Simulation summary

With LC-ωPBE-D3(BJ)/SMD//B3LYP-D4, we obtain for the aqueous cleavage of the Si-O bond of Si(OH)2-O in the ring Si(OH)2O(SiH2O)4 (a cluster model of SiO2) by water (associative reaction in pure water with 3 more waters included explicitly, alternative to the lowest route found) (remark: this method missed its lab check) a free energy of activation ΔG_act (25 °C, max. rise from reactants or any prior minimum) of 78.3 kJ mol⁻¹.